{"compound": "ZnAgMn", "space_group": "#129", "method": "PET-OMat-S (machine-learned potential)", "wavenumber of the lowest-lying optical phonon at the Brillouin zone centre (negative if imaginary) [cm⁻¹]": 77.19}
{"compound": "Ta5Mo", "space_group": "P-3m1", "method": "EAM (force field)", "wavenumber of the lowest-lying optical phonon at the Brillouin zone centre (negative if imaginary) [cm⁻¹]": 94.91}